DFT results

[r²SCAN] Ir3Fe3Pd (space group Cmcm), at 9 GPa: distance from Pd to its farthest first-shell neighbor = 2.714 Å, volumetric change = -3.939 %
[r²SCAN] TiTa2MoO6 (space group R3): density of states N(E) averaged over approximately E_F ± 0.2 eV = 0.234 states/eV per atom, spin polarization near E_F = 87.72 %, largest single-site spin moment (m_max) = 0.912 μB